DFT results

Sr2VN3 (C2/c), (021) surface, ending in Sr over N, Sr (out of SrN), N (out of SrN), V, N and SrN / r2SCAN / outward shift δz of outer Sr atoms with respect to mid-slab -0.09 angstrom